{"formula": "pyrochlore Lu₂V₂O₇", "sg": "No. 227", "case": "double counting: following, kelvin: 600", "xc": "r2SCAN+DMFT at 600 K, paramagnetic", "largest long-lived local moment along one axis in paramagnetic DMFT [μB]": 0.98}
{"formula": "Bi2O2(C4O4)", "sg": "C2/m", "xc": "HSE06", "computed direct band gap [eV]": 3.40}
{"formula": "Dy₃TlS", "sg": "No. 62", "case": "(103)-oriented surface", "xc": "r2SCAN+rVV10", "surface formation energy [J/m2]": 1.23}
{"formula": "double perovskite Gd₂ZnTiO₆", "xc": "r²SCAN", "density [g cm⁻³]": 7.47, "signed distance to the hull of all other phases (positive above) [meV per atom]": 18, "energy of cohesion [eV/atom]": 6.37}
{"formula": "La₃Ni₂Ga₃", "sg": "No. 63", "xc": "r2SCAN, for the best-conducting or the mean polarisation", "ħω_p of the lowest plasmon (most conductive polarisation or polarisation average) [eV]": 12.87}
{"formula": "Ti₃SnO", "sg": "No. 63", "case": "(130)-oriented surface", "xc": "r²SCAN", "surface formation energy [J/m2]": 1.16}
{"formula": "CaV5O7", "sg": "P21", "xc": "r2SCAN+U", "mean atomic volume [A^3/atom]": 10.4}
{"formula": "TiGeO₄", "sg": "No. 65", "xc": "r2SCANh", "mean atomic volume [A^3/atom]": 9.8}
{"formula": "Cu₂BS₃", "sg": "No. 36", "xc": "r²SCAN", "magnetic moment [μ_B/atom]": 0.00}
{"formula": "WMoO₄", "sg": "No. 65", "xc": "r2SCAN+U", "density [g cm⁻³]": 8.08, "signed distance to the hull of all other phases (positive above) [meV per atom]": -52}
{"formula": "Mg4Te3Se", "sg": "P-4m2", "case": "(201) surface", "xc": "r2SCAN+rVV10", "surface formation energy [J/m2]": 0.59}
{"formula": "CsCl-type ThBi", "case": "(221)-oriented surface", "xc": "r²SCAN", "surface formation energy [J/m2]": 0.77}
{"formula": "BiScO₄", "sg": "No. 13", "xc": "HSE06, on the structure from r2SCANh, of the electrons alone, at long wavelengths", "HSE06 refractive index": 2.182, "Δn (HSE06)": 0.135}
{"formula": "CeMo₂O₈", "sg": "No. 164", "xc": "HSE06", "computed band gap [eV]": 3.69}
{"formula": "Ca₃CdO₄", "sg": "No. 221", "case": "(100)-oriented surface", "xc": "r²SCAN", "surface formation energy [J/m2]": 0.78}
{"formula": "LaCo2B2", "sg": "I4/mmm", "xc": "r²SCAN", "mean interband contribution to Im ε between 800 and 2500 nm": 22.5, "average 700–1350 nm optical absorption per particle volume for a small spherical nanoparticle in water [μm² per μm³]": 6.0, "average 400–700 nm optical absorption per particle volume for a small spherical nanoparticle in water [μm² per μm³]": 17.8}
{"formula": "BaAgP", "sg": "No. 194", "xc": "r²SCAN", "E_form [eV/atom]": -0.89}
{"formula": "KNaLaNbO₅", "sg": "No. 129", "xc": "HSE06", "computed direct band gap [eV]": 5.15, "computed band gap with SOC [eV]": 5.08, "density [g cm⁻³]": 4.46, "signed distance to the hull of all other phases (positive above) [meV per atom]": -26}
{"formula": "Zr₆Cu₇Zn₁₆", "sg": "No. 225", "xc": "r²SCAN", "shear modulus of elasticity [GPa]": 47, "modulus of elasticity in tension [GPa]": 125}
{"formula": "CuV2Te4", "sg": "C2/m", "xc": "r²SCAN", "mean interband contribution to Im ε between 800 and 2500 nm": 17.9, "average 700–1350 nm optical absorption per particle volume for a small spherical nanoparticle in water [μm² per μm³]": 7.0, "average 400–700 nm optical absorption per particle volume for a small spherical nanoparticle in water [μm² per μm³]": 14.2}
{"formula": "BiMg₂FeO₆", "sg": "No. 146", "case": "double counting: following, bands: pbesol, kelvin: 600, wavelength: 633", "xc": "PBEsol+DMFT at 600 K with no U on the anions, paramagnetic, at long wavelengths", "long-wavelength index of refraction from dynamical mean-field theory": 2.271}
{"formula": "La₅Si₃O₁₃", "sg": "No. 176", "xc": "r2SCAN0", "magnetic moment [μ_B/atom]": 0.00}
{"formula": "Th₂Pd", "sg": "No. 140", "case": "(112)-oriented surface", "xc": "r²SCAN", "work function Φ [eV]": 3.25}
{"formula": "defect chalcopyrite ZnAl₂Te₄", "xc": "HSE06", "Nv*K* for holes (HSE06)": 1.4, "mh* in the lightest direction (HSE06) [m₀]": 0.65, "maximum effective mass of holes over all directions with the HSE06 hybrid functional [m₀]": 0.67, "minimum vertical separation between the two highest valence bands near the VBM (HSE06) [eV]": 0.02, "assured valence-band Fermi surface complexity factor Nv*K* from HSE06": 1.4, "assured DOS mass md* for holes from HSE06 [m₀]": 0.82}